compound, case, method, remark, result
gaseous Zr(NEt2)2, name: bis(diethylamido)zirconium, ωB97M-V//ωB97X-D3(BJ), not checked against measurements; a ground state's spin is unsure; spin-contaminated, adiabatic ionization energy (the cation is rearranged) 5.01 eV; vertical electron affinity 0.19 eV; adiabatic electron affinity 0.35 eV
(2×1)-reconstructed Si0.5Ge0.5(100) with each dimer atom capped by one Cl, "reaction Cl* + Si2H6 → H* + SiH2(SiH3)Cl, 10 Pa gas pressure, 1.22 nm² cell", transition-state theory on r²SCAN+rVV10, "this method missed its lab check on sticking probabilities; a lower path may exist; a lower, reacted state exists; one random arrangement of the alloy", Arrhenius activation energy of the reaction from the adsorbed state (250 °C) 1.40 eV; log10 of the prefactor of the reaction from the adsorbed state in s⁻¹ (250 °C) 11.1; log10 of the rate constant of the reaction from the adsorbed state in s⁻¹ (250 °C) -2.4; log10 of the reverse rate constant in s⁻¹ (250 °C) -0.6; log10 of the reaction probability per collision (250 °C) -15.9
the gas-phase protolysis MoOF4 + HCl → MoOClF3 + HF, -, PW6B95-D3(BJ)//ωB97X-D3(BJ), "the same calculation in ωB97M-V missed its lab check on activation energies; part of the path wasn't followed, so the barrier may be higher", "activation enthalpy at 298 K (from separated reactants, singlet path) 47.1 kJ/mol"
gas-phase reaction ZnMe(OiPr) → ZnMe(OH) + propene, -, transition-state theory on ωB97M-V//PBE0-D3(BJ), not checked against measurements, log10 of the high-pressure rate constant in s⁻¹ (200 °C) -14.4; log10 of the high-pressure rate constant in s⁻¹ (300 °C) -9.4; log10 of the high-pressure rate constant in s⁻¹ (400 °C) -5.9